Computed values

When the lanthanum-fluorine pair (La(Zr)–F(O)) in HZO (HfZrO4) (space group Pc) (polar orthorhombic phase, Hf and Zr in alternate (001) planes, charge +1, spin 1/2, on the O site with 2 Hf and 1 Zr at a mean 2.11 Å, about C1 symmetry, nucleus: O with 1 O at 2.07 Å, 2 Hf at 2.20 to 2.33 Å and 2 Zr at 2.21 to 2.26 Å, 2.07 Å from the atom with the most spin) is calculated with HSE06 (remark: a lower, rearranged state exists), the isotropic ¹⁷O hyperfine constant A_iso is -72.8 MHz, the anisotropic ¹⁷O hyperfine coupling constant b (A∥ = a + 2b) is -65.7 MHz, the ¹⁷O nuclear quadrupole coupling e²Qq/h is -6.43 MHz, the η_EFG is 0.23, the net spin within the atom's Voronoi cell is 0.402 electrons and the s-projected spin magnetization within the atom's PAW sphere is 0.012 electrons.
When Sn(NMe2)4 adsorbed on hydroxylated bixbyite In2O3(111), with 3.4 bridging OH per nm² (undissociated, 0.56 molecules/nm²) is calculated with r²SCAN+rVV10 (remark: a bond of the surface opens), the d_min(N_ads-In_surf) is 2.36 Å, the d_min(Sn_ads-O_surf) is 2.20 Å, the largest change in Sn-N bond length on adsorption is 0.134 Å, the largest change in C-N bond length on adsorption is 0.031 Å and the largest change in C-H bond length on adsorption is -0.012 Å.
When the 81 O atoms in amorphous In-Zn-O with In:Zn = 1:3 (quenched, defect-free, sample ID 6) is calculated with r²SCAN with semicore states (remark: such values missed their lab check; a learned potential made the glass), the mean absolute ¹⁷O quadrupolar coupling constant C_Q over all sites is 2.52 MHz, the mean absolute ¹⁷O quadrupolar coupling constant C_Q over the 10 sites coordinated by 3 metal atoms is 3.67 MHz and the mean absolute ¹⁷O quadrupolar coupling constant C_Q over the 71 sites coordinated by 4 metal atoms is 2.35 MHz.
When titanium at the indium position in wurtzite indium nitride (space group P63mc) (q = +1, defect density 1×10²⁰ cm⁻³, RTA at 300 K, without phonon-carrier scattering) is calculated with PBEsol (partly with r²SCAN force constants) + T-matrix and Boltzmann transport (remark: the same calculation in r2SCAN missed its lab check on dopants that give free carriers; the defect's scattering is probably a little low; from a small supercell, whose images affect the defect strongly; the host's gap nearly or wholly closes in this functional), the frequency at which the cumulative κL reaches 50% of its total is 1.6 THz and the phonon mean free path ℓ at which the normalised accumulated κ is 50% is 400 nm.
We ran r²SCAN+rVV10 on the reaction AsH2C(CH3)3(g) + CH3* → AsHC(CH3)3* + CH4(g) (exchange with a surface group; the molecule's H atom bonds to the surface group's C atom, and the rest of the molecule stays on the surface) at a surface Ga atom on otherwise unpassivated GaSb(110) surface (H bonded to a neighbouring Sb, A = 1.58 nm² per cell) and found that its ZPE(TS) − ZPE(adsorbed state) is -0.08 eV, its ΔE_ZPE of the TS with respect to the separated reactants is -0.07 eV, its zero-point vibrational contribution to ΔE_ads in the pre-reaction state is 0.01 eV and its zero-point vibrational energy (ZPVE) correction to the reaction energy between separated reactants and separated products is 0.03 eV.
We ran LAK on r²SCAN geometries on an O atom (bonded to 3 In at 2.07 to 2.15 Å) in amorphous In-Ga-O with In:Ga = 3:1 (quenched, defect-free, sample ID 6) (remark: such values missed their lab check; a learned potential made the glass) and found that its ¹⁷O C_Q is 4.12 MHz.
When monoclinic (P21/c) ZrO2 with La on 6.25% of the cation sites, Sc on 6.25% of the cation sites and compensating vacancies on 3.12% of the O sites (stress-free, one quasi-random Zr28La2Sc2O62 cell) is calculated with r²SCAN+rVV10 (remark: not checked against measurements; a more distorted form of the stress-free polar phase is lower), the relative energy (polar Pca2_1 phase = 0) is -17.9 meV per formula unit.
We ran r²SCAN+rVV10 on polar orthorhombic (Pca21) HfO2 with Nd on 6.25% of the cation sites and compensating vacancies on 1.56% of the O sites (clamped to the polar phase's (111) plane at 0% biaxial strain, in its own lowest orientation, one quasi-random Hf30Nd2O63 cell) (remark: not checked against measurements) and found that its smallest pseudocubic lattice constant is 5.043 Å, its intermediate pseudocubic lattice parameter is 5.088 Å and its max(apc, bpc, cpc) is 5.254 Å.
When the phosphorus-chlorine pair (P(C)–Cl(C)) in 4H-silicon carbide (space group P63mc) (4H polytype, charge 0, Cs symmetry, atom: the defect's P, with 4 Si as neighbours) is calculated with r2SCAN, the largest principal self-force constant with all other atoms frozen is 31.9 eV/Å², the on-site force constant along the intermediate principal axis (all other atoms fixed) is 28.6 eV/Å² and the self-force constant along the softest principal axis with the rest of the lattice frozen is 20.3 eV/Å².
We ran r²SCAN+rVV10 on a Si atom (in SiH3; bonded to 3 H, and to N of the surface) of reacted Si2H6 (split into H5NSi (with NH2 from the slab, with no bond to the surface) and SiH3 (on Si)) on silicon (100) surface (2×1) whose dimers each carry one hydrogen atom and one NH2 group, with all the groups on the same side of the row (adsorbed at an areal density of 0.85/nm²) (remark: other products may be lower) and found that its shortest Si–H bond length is 1.48 Å, its max. Si-H bond distance is 1.49 Å, its interatomic distance of the Si-N bond (adsorbate to substrate) is 1.72 Å and its Δz above the uppermost heavy atom of the adsorbate-free surface is 3.0 Å.
When cleavage on the (010) plane of HfO2 (space group Pca21) (polar orthorhombic structure, axes b < c < a, cut between atomic planes 0.71 Å apart, with O outermost on both sides) is calculated with r2SCAN, the traction at a rigid opening displacement of 1.4 Å is 18.1 GPa, the traction at a rigid opening displacement of 1.9 Å is 8.38 GPa, the traction at a rigid opening displacement of 2.6 Å is 2.88 GPa and the traction at a rigid opening displacement of 3.6 Å is 0.64 GPa.
We ran HSE06 on vanadium at the gallium position in ZB gallium arsenide (charge -1, spin 3/2, about C3v symmetry, nucleus: Ga with 4 As at 2.42 to 2.46 Å, 3.93 Å from the atom with the most spin, mean of 3 alike) and found that its net spin within the atom's Voronoi cell is 0.006 electrons, its s-projected spin magnetization within the atom's PAW sphere is 0.002 electrons, its PAW-sphere p spin population of the atom is 0.001 electrons and its atomic d spin population ρd (PAW sphere) is 0.001 electrons.